| formula | symmetry | system | method | result | measured |
|---|---|---|---|---|---|
| FeTaS₄ | P6̄m2, hexagonal | (0001) plane strained biaxially by +4.5% | WC | density of states within about 0.2 eV of the Fermi energy 0.713 states/eV per atom; spin polarization P close to the Fermi level -23.90 %; max. atomic spin moment ms 1.736 μ_B | - |
| W₃Mo₃PtAg | Pmmm, orthorhombic | - | r2SCAN+SOC | density of states within about 0.2 eV of the Fermi energy 0.636 states/eV per atom | - |
| MnPtGa | P63/mmc | -2.4% biaxial strain in the (0001) plane, other dimensions held | DFT-LDA | density of states within about 0.2 eV of the Fermi energy 0.539 states/eV per atom; spin polarization P close to the Fermi level -29.03 %; max. atomic spin moment ms 2.841 μ_B; strain energy Es 27.73 meV/atom; avg. in-plane stress (+ = tension) -14.12 GPa | - |
| Pd | Fm3̄m, cubic | - | DFT (PBEsol) | density of states within about 0.2 eV of the Fermi energy 2.139 states/eV per atom; Fermi-surface average of vF 2.979 10⁵ m/s; Hill shear modulus 53.96 GPa; modulus of elasticity (Hill average) 149.0 GPa; second-order elastic constant C11 248.8 GPa; second-order elastic constant C12 187.3 GPa | shear modulus = 44.1 GPa (polycrystal, 293 K), Young's modulus = 112 GPa (in tension), C11 = 234 GPa, C12 = 176 GPa (cubic, single crystal) |
| NbMoN₂ | P3m1, trigonal | at 4 GPa | DFT (PBEsol) | density of states within about 0.2 eV of the Fermi energy 0.604 states/eV per atom; Fermi-surface average of vF 3.134 10⁵ m/s | - |
| Pt₄SiGe₃ | Pm, monoclinic | - | DFT-LDA | density of states within about 0.2 eV of the Fermi energy 0.261 states/eV per atom | - |
| AuGaS₂ | P3̄m1, trigonal | - | DFT-LDA | density of states within about 0.2 eV of the Fermi energy 0.319 states/eV per atom; Fermi-surface average of vF 3.913 10⁵ m/s | - |
| PtNiGeSi | Pmn2₁, orthorhombic | uniaxial strain ε = +1.5% along [010] | DFT-LDA | density of states within about 0.2 eV of the Fermi energy 0.261 states/eV per atom; strain energy Es 1.464 meV/atom; uniaxial normal stress (compression negative) 2.075 GPa | - |
| β-SrSi2 | I41/amd | -0.75% biaxial strain in the (001) plane | LDA (VWN) | density of states within about 0.2 eV of the Fermi energy 0.274 states/eV per atom | - |
| PdAg3Cu2Sn2 | Pm | - | DFT (PBE) | density of states within about 0.2 eV of the Fermi energy 0.307 states/eV per atom | - |
| PbGeMo₂Te₆ | R3, rhombohedral | (0001) plane strained biaxially by +1% | DFT-LDA | density of states within about 0.2 eV of the Fermi energy 0.575 states/eV per atom; spin polarization P close to the Fermi level 48.37 %; max. atomic spin moment ms 1.644 μ_B | - |
| Cu₂Co₂AsSb | P4mm, tetragonal | under uniaxial strain of +1.5% in the [110] direction, other dimensions fixed | DFT (PBE) | density of states within about 0.2 eV of the Fermi energy 0.761 states/eV per atom; spin polarization P close to the Fermi level 21.17 %; max. atomic spin moment ms 0.298 μ_B; strain energy Es 1.458 meV/atom; uniaxial normal stress (compression negative) 2.304 GPa | - |